Simulation summary

crystal & case & theory & remark & valence band top measured from that of the wurtzite phase, using anion alignment [eV] & CBM offset from the wurtzite phase with alignment at the anions [eV] \\
\hline
rocksalt-structured ZnO with substitutional Y (4.17% of cation sites) and charge-compensating cation vacancies (2.08% of cation sites) & fully relaxed, single Zn$_{45}$Y$_{2}$O$_{48}$ SQS & HSE06 on r²SCAN+rVV10 geometries & not checked against measurements & 0.07 & 0.27 \\
rocksalt-structured GaN with 2.08% of its cation sites taken by Li and 4.17% by Si & fully relaxed, single Ga$_{45}$Si$_{2}$LiN$_{48}$ SQS & HSE06 on r²SCAN+rVV10 geometries & not checked against measurements & -0.30 & -1.19 \\
zinc blende AlN with Li on 8.33% of the cation sites and Ti on 16.7% of the cation sites & stress-free, one quasi-random Al36Ti8Li4N48 cell & HSE06 on r²SCAN+rVV10 geometries & not checked against measurements & 0.45 & -0.45 \\
zb-ZnO:Na,Y with Na on 4.17% and Y on 4.17% of cation sites & fully relaxed, single Zn$_{44}$Na$_{2}$Y$_{2}$O$_{48}$ SQS & HSE06 on r²SCAN+rVV10 geometries & not checked against measurements & 0.39 & -0.14 \\
layered hexagonal AlN alloyed with Zn and Ge (25% and 25% of the cation sublattice, respectively), flat layers imposed & fully relaxed, single Al$_{24}$Zn$_{12}$Ge$_{12}$N$_{48}$ SQS & HSE06 on r²SCAN+rVV10 geometries & not checked against measurements & 0.47 & -0.33 \\